DFT results

According to HSE06, Rb2Pb2Te2S (C2/m, #12) has a computed smallest valence-to-conduction band separation at the same k-point of 1.58 eV, a computed Eg (with SOC) of 0.92 eV and a computed smallest direct gap including spin–orbit coupling (SOC) of 1.15 eV.

According to HSE06, Ra2MnAs2 (Ibam) has a computed smallest valence-to-conduction band separation at the same k-point of 1.29 eV and a computed Eg (with SOC) of 1.30 eV.

According to HSE06, alpha-ZnP2O6 has a computed smallest valence-to-conduction band separation at the same k-point of 7.13 eV and a computed Eg (with SOC) of 7.08 eV.

At the HSE06 level, BaAlNbO5 (C2/c, #15) shows a computed smallest valence-to-conduction band separation at the same k-point of 4.52 eV and a computed Eg (with SOC) of 4.47 eV.

According to HSE06, BaLaCuCoO5 (P4mm) has a computed smallest valence-to-conduction band separation at the same k-point of 2.74 eV.

According to HSE06, SrPtSeO6 (P312, #149) has a computed smallest valence-to-conduction band separation at the same k-point of 4.05 eV, a computed Eg (with SOC) of 3.79 eV and a computed smallest direct gap including spin–orbit coupling (SOC) of 3.79 eV.

At the r2SCAN level, CaHg3F8 (Pm-3m, #221) shows a computed smallest valence-to-conduction band separation at the same k-point of 2.33 eV and a computed Eg (with SOC) of 2.00 eV.

At the HSE06 level, Li2HfZrRh2Ge2 (P-4m2, #115) shows a computed smallest valence-to-conduction band separation at the same k-point of 2.27 eV, a computed Eg (with SOC) of 1.98 eV and a computed smallest direct gap including spin–orbit coupling (SOC) of 2.22 eV.

According to HSE06, MgZnS2 (I-42d) has a computed smallest valence-to-conduction band separation at the same k-point of 3.94 eV and a computed Eg (with SOC) of 3.92 eV.

According to r2SCAN+U, alluaudite-type AgMn3(H2AsO4)(AsO4)2 has a computed smallest valence-to-conduction band separation at the same k-point of 2.22 eV.

At the r2SCAN+rVV10 level, FrK4I5 (Immm) shows a computed smallest valence-to-conduction band separation at the same k-point of 4.32 eV, a computed Eg (with SOC) of 4.00 eV and a computed smallest direct gap including spin–orbit coupling (SOC) of 4.00 eV.

According to HSE06, Li4TiIrO6 (C2, #5) has a computed smallest valence-to-conduction band separation at the same k-point of 1.62 eV.